First-principles data

Ga substituted for one Ta atom 0.9 Å beneath the N-terminated (10-11) surface of ε-TaN | rev-vdW-DF2 (remark: metastable, as a structure with a displaced host atom lies lower) | Δz of Ga from the topmost clean-surface atoms (positive outward) -1.00 angstrom | Ga displacement from the ideal lattice site 0.22 angstrom | nearest-neighbor Ga–N distance 2.00 angstrom | nearest-neighbor Ga–Ta distance 2.72 angstrom | Ga Bader charge 0.96 e | maximum host-atom displacement 0.12 angstrom